{"compound": "rubidium lithium lanthanum oxide RbLiLa2O4", "space_group": "Cmcm", "method": "r2SCAN meta-GGA", "electron density of states mass [m_e]": 1.1, "effective density of conduction states at 300 K [per cm³]": 2.8e+19, "distance to the next conduction band [eV]": 0.08, "hole mass [m_e]": 4.9, "hole density of states mass [m_e]": 18, "effective density of valence states at 300 K [per cm³]": 1.9e+21}